First-principles data

1. CdI2-type anhydrous magnesium chloride: HSE06 calculated E_gap 6.95 eV [experiment: MgCl2 (R-3m): band gap 9.2 eV]
2. (H3O)CdCl2F in P-3m1: r2SCAN+rVV10 calculated E_gap 4.33 eV
3. barium niobium gallium silicate in P321: HSE06 calculated E_gap 5.21 eV
4. potassium neodymium sulfide KNdS2 in R-3m: HSE06 (remark: 4f levels left out) calculated E_gap 3.12 eV
5. calcium titanium vanadium nitride CaTi6VN8 in Fm-3m: r2SCAN calculated E_gap 0.00 eV
6. InAl2AsP2 in Cmc2_1: HSE06 calculated E_gap 2.29 eV
7. LiGdSi2N4 in Pca2_1: r2SCAN calculated E_gap 3.00 eV
8. Zn2OH(OH) in Cmc2_1: an optimally tuned hybrid with spin-orbit coupling calculated E_gap 4.82 eV